DFT results

At the PBE level, zinc metasilicate in Imm2 (+2.4% uniaxial strain along [100]) shows a mean electron effective mass of 0.32 m_e. According to PBE, lithium thioindate in R3m has a mean electron effective mass of 0.19 m_e. According to PBEsol, ScAl2GaO6 in R3 (+1.12% shear strain between [1-100] and [0001]) has a mean electron effective mass of 0.44 m_e. According to optB88-vdW, HfZrO4 in Pc (+2.25% uniaxial strain along [001]) has a mean electron effective mass of 1.74 m_e. At the PBE level, alpha-TeVO4 (+4.5% uniaxial strain along [100], other dimensions held) (remark: doubtful) shows a mean electron effective mass of 2.20 m_e. According to WC, monoclinic HfO2 in P21/c (-1.5% biaxial strain in the (010) plane) has a mean electron effective mass of 1.16 m_e. At the PBE level, MgGeSn2O6 in R3 shows a mean electron effective mass of 0.82 m_e. At the PBEsol level, a 2D sheet of Bi2InSbTe6 shows a mean electron effective mass of 0.32 m_e. According to LDA, SbI3 in P63 has a mean electron effective mass of 0.44 m_e. According to r2SCAN, Mg2Zn3O5 in R-3m has a mean electron effective mass of 0.28 m_e. According to PBEsol, NaCO2 in P21/c (+1% uniaxial strain along [010]) has a mean electron effective mass of 2.78 m_e. At the PBE level, BiSc3N4 in C2/m (on the lattice of YSc3N4) shows a mean electron effective mass of 0.51 m_e.